Computed values

[ωB97M-V/SMD//B3LYP-D4 with no outer waters] aqueous-phase [Al(C6H16NO3)(OH)(H2O)4]3+, octahedral, singlet, ligand bound by 1 alcohol OH, protonated at alcohol O ×2, amine N and coordinated alcohol O; ligand, in any protonation state: triethanolamine: Wiberg bond order from Al to the ligand's alcohol OH = 0.33, aluminum–hydroxo Wiberg bond order (WBO) = 0.53, smallest Al–O(water) Wiberg bond index (WBI) = 0.34, highest Wiberg bond index (WBI) between Al and a coordinated water molecule = 0.38